Task: estimate the HSE06 result for the (001) surface of tetragonal BaMoO$_{4}$ (thickness t = 6.3 Å).
Answer: calculated band gap 5.7 eV
Measurements on bulk BaMoO4 (scheelite, I41/a) find an optical gap of 4.5 eV (powder, ball-milled 5 h at 500 rpm, crystallite size 24 nm, UV-Vis absorption).

Q: What does PBEsol give for substitutional tin on the zirconium site ($\mathrm{Sn_{Zr}}$) (next to 2 N and 2 O) in monoclinic Zr$_{8}$N$_{3}$O$_{2}$ in C2/m (1 out of 16)?
A: The substitution energy is 2.4 eV.